With HSE06@PBE, we obtain for zinc metasilicate (ZnSiO3) (C2/m, no. 12) (-2.25% uniaxial strain along [010]) a computed minimum direct band gap of 4.766 eV. With HSE06, we obtain for ZnMnO3 (I4/mcm, no. 140) (remark: doubtful: the step to a band edge, which was taken from another method's bands, may not hold here) a computed minimum direct band gap of 1.968 eV. Calculations on AlBN2 (P-6m2) with GW (G0W0@PBE) yield a computed minimum direct band gap of 4.226 eV. With PW91, we obtain for CuAu-ordered Ga2PAs a computed minimum direct band gap of 1.271 eV. As measured, GaP0.5As0.5 (alloy, F-43m) has a smallest direct gap of 2.04 eV (polycrystal, 1e+17 carriers per cm³, 300 K, electroreflectance).